| compound | space group | case | method | remark | isotropic component of the ¹⁷⁷Hf hyperfine tensor [MHz] | axial part (A∥ − A_iso)/2 of the ¹⁷⁷Hf hyperfine tensor [MHz] |
|---|---|---|---|---|---|---|
| monoclinic HfO₂ | P2₁/c | titanium incorporated on the hafnium sublattice, charge -2, spin 1, about C1 symmetry, nucleus: Hf with 7 O at 1.97 to 2.29 Å, 3.92 Å from the atom with the most spin | r2SCAN on HSE06 geometries | hardly checked against measurements for such a metal; the isotropic part lacks core polarization | 1.92 | -0.16 |